DFT results

Q: What does HSEsol give for Mg4Sn2SiGeN8 [P1] (remark: doubtful: it includes the strain energy of another functional's geometry)?
A: The energy of mixing from Mg2SnSiN4 and Mg2SnGeN4 in the Pc structure is 0.756 meV/atom.

Q: What does DFT (PBEsol) give for Hf2N2S [P63/mmc]?
A: The volume is 13.8 Å³ per atom.